compound & method & remark & result \\
\hline
HfO$_2$(210) (polar orthorhombic hafnia structure)–TiAl(101) interface & r²SCAN+rVV10 with HSE06 band edges & - & n-type Schottky barrier height 1.81 eV \\
Mo$_2$B(101) (I4/mcm) on top of MgSe(100) (Fm-3m), coincidence cell 2 & r²SCAN+rVV10 with HSE06 band edges & this method failed a lab check: a barrier's change between two metals on one substrate & n-type Schottky barrier height 0.221 eV; p-type Schottky barrier height 2.32 eV \\
YPt$_3$(100) (Pm-3m) on top of Al$_2$O$_3$(100) (C2/m) & r²SCAN+rVV10 with HSE06 band edges & this method failed a lab check: a barrier's change between two metals on one substrate & n-type Schottky barrier height 2.60 eV; p-type Schottky barrier height 4.04 eV \\
CdTe(110)/Ta interface & r²SCAN with HSE06 band edges & this method failed a lab check: a barrier's change between two contacts on one III–V crystal; this method failed a lab check: a barrier's change between two nitrides or other such compounds on Si or Ge & n-type Schottky barrier height -0.159 eV; p-type Schottky barrier height 1.40 eV \\
Fm-3m Pt(111) on P63/mmc K3Sb(0001) & r²SCAN+rVV10 with HSE06 band edges & this method failed a lab check: a barrier's change between two metals on one substrate & n-type Schottky barrier height -0.371 eV; p-type Schottky barrier height 1.24 eV \\
Pd$_5$B$_2$(100) (C2/c) on top of AlGaN$_2$(010) (Pmc2$_1$) [wurtzite (10-10)], coincidence cell 2 & r²SCAN+rVV10 with HSE06 band edges & this method failed a lab check: a barrier's change between two metals on one substrate & n-type Schottky barrier height 2.65 eV; p-type Schottky barrier height 1.74 eV \\
Pb-terminated PbTiO$_3$(100) (tetragonal perovskite structure)–Cu(001) interface & r²SCAN+rVV10 with HSE06 band edges & - & n-type Schottky barrier height 1.17 eV \\
LaMg$_3$(100) (Fm-3m) on top of AgInO$_2$(01-12) (R-3m) & r²SCAN+rVV10 with HSE06 band edges & this method failed a lab check: a barrier's change between two metals on one substrate & n-type Schottky barrier height -0.293 eV; p-type Schottky barrier height 1.91 eV \\
Pmmn CuTe(001) on P63mc ZnO(10-10) & r²SCAN+rVV10 with HSE06 band edges & this method failed a lab check: a barrier's change between two metals on one substrate & n-type Schottky barrier height 0.793 eV; p-type Schottky barrier height 1.73 eV \\
Ga$_2$AsP(001)/YAs interface & r²SCAN with HSE06 band edges & this method failed a lab check: a barrier's change between two contacts on one III–V crystal; this method failed a lab check: a barrier's change between two nitrides or other such compounds on Si or Ge & n-type Schottky barrier height 1.53 eV; p-type Schottky barrier height 0.278 eV \\
ZrO$_2$(001) (tetragonal zirconia structure)–NiAl(110) interface & r²SCAN+rVV10 with HSE06 band edges & - & n-type Schottky barrier height 1.03 eV \\
Pd(100) (Fm-3m) on top of BaGeO$_3$(001) (P2$_1$2$_1$2$_1$), coincidence cell 2 & r²SCAN+rVV10 with HSE06 band edges & this method failed a lab check: a barrier's change between two metals on one substrate & n-type Schottky barrier height 2.21 eV; p-type Schottky barrier height 3.30 eV \\